Within MEAM (force field), Co₃Pd intermetallic (#164) (-3% [0001] uniaxial strain) is found to have a volume per atom of 12.0 Å^3/atom.
Within DFT-HSE06, an ultrathin sheet of gallium monosulfide is found to have an ionisation energy of 6.82 eV.